Simulation summary

Q: What does Stillinger-Weber (force field) give for Zn8S6TeSe (Pm)?
A: The bulk modulus K is 80 GPa.

Q: What does SevenNet-l3i5 (machine-learned potential) give for LuIn2 (P6/mmm)?
A: The bulk modulus K is 59 GPa.

Q: What does Stillinger-Weber (force field) give for monoclinic Hg$_2$Zn$_2$Se$_3$Te (C2)?
A: The bulk modulus K is 59 GPa.

Q: What does PET-MAD-S 1.6 (machine-learned potential) give for orthorhombic Cu$_2$HgGeTe$_4$ (Ama2)?
A: The bulk modulus K is 47 GPa.

Q: What does GGA-PBEsol give for La3RuSi (Pm-3m)?
A: The bulk modulus K is 61 GPa.

Task: estimate the MACE-MPA-0 (machine-learned potential) result for triclinic In$_5$SnBi$_2$AsTe (P1).
Answer: bulk modulus K 34 GPa

Q: What does GGA-PBEsol give for FeSb2O6 (P-31m)?
A: The bulk modulus K is 146 GPa.

Task: estimate the PET-OMAD-S (machine-learned potential) result for tetragonal Mg$_3$PtAu$_2$ (P4/mmm).
Answer: bulk modulus K 96 GPa

Task: estimate the GGA-PBEsol result for rhombohedral SrLa$_2$HfO$_6$ (R-3).
Answer: bulk modulus K 99 GPa

Q: What does SevenNet-0 (machine-learned potential) give for orthorhombic Co$_4$PtFe (Pmm2)?
A: The bulk modulus K is 255 GPa.

Task: estimate the MACE-MPA-0 (machine-learned potential) result for rhombohedral MgLaPd$_4$In$_2$ (R-3m).
Answer: bulk modulus K 76 GPa

Q: What does PET-OMat-S+D3(BJ) (machine-learned potential) give for Hf2SnSe6 (P-31m)?
A: The bulk modulus K is 38 GPa.

Task: estimate the PET-OMat-S (machine-learned potential) result for tetragonal Fe$_3$Pd$_5$ (P4/mmm).
Answer: bulk modulus K 138 GPa

Q: What does r²SCAN give for EuCu (P63/mmc)?
A: The bulk modulus K is 28 GPa.

Task: estimate the GGA-PBEsol result for tetragonal KLiZnS$_2$ (I-4m2).
Answer: bulk modulus K 33 GPa

Task: estimate the r²SCAN result for orthorhombic CsAuHgTe$_2$ (Cmme).
Answer: bulk modulus K 16 GPa

Q: What does PET-MAD-S 1.6 (machine-learned potential) give for rhombohedral CsPtF$_6$ (R-3m)?
A: The bulk modulus K is 18 GPa.

Task: estimate the r²SCAN result for orthorhombic Sr$_2$PdPt$_5$Al$_4$ (Cmmm).
Answer: bulk modulus K 134 GPa

Q: What does EAM (force field) give for rhombohedral Fe$_4$CoAl$_2$ (R-3m)?
A: The bulk modulus K is 137 GPa.

Q: What does GGA-PBEsol give for NiAs-type ScTe?
A: The bulk modulus K is 71 GPa.

Q: What does PET-OMat-S (machine-learned potential) give for rhombohedral Mn$_2$CuC (R-3m)?
A: The bulk modulus K is 139 GPa.

Q: What does r²SCAN give for monoclinic Au$_8$Zn$_2$Al (C2/m)?
A: The bulk modulus K is 116 GPa.

Task: estimate the SevenNet-l3i5 (machine-learned potential) result for double perovskite Ba₂MnWO₆ (Fm3̄m) (remark: not the ground state).
Answer: bulk modulus K 123 GPa

Task: estimate the MACE-MPA-0 (machine-learned potential) result for hexagonal Sr$_2$NiCu (P6$_3$/mmc).
Answer: bulk modulus K 26 GPa

Q: What does PET-OMat-S (machine-learned potential) give for tetragonal Fe$_2$Ru$_9$Cu (P4/mmm)?
A: The bulk modulus K is 237 GPa.

Task: estimate the SevenNet-0 (machine-learned potential) result for tetragonal Fe$_6$CoSi (P4/mmm).
Answer: bulk modulus K 105 GPa

Q: What does r²SCAN give for cubic MgRhNiIn (F-43m)?
A: The bulk modulus K is 139 GPa.

Q: What does HSE give for tetragonal TiMo$_4$Ge$_3$ (I4/mmm)?
A: The bulk modulus K is 193 GPa.

Task: estimate the PET-OMat-S (machine-learned potential) result for orthorhombic Sr$_2$MgSe$_3$ (Immm).
Answer: bulk modulus K 44 GPa

Q: What does r²SCAN give for monoclinic Rb$_2$CaZn$_2$S$_4$ (C2/m)?
A: The bulk modulus K is 33 GPa.

Task: estimate the r²SCAN result for La3Cu2Sn4 (C2/m).
Answer: bulk modulus K 67 GPa

Q: What does GGA-PBEsol give for CsAlS2 (C2/c)?
A: The bulk modulus K is 17 GPa.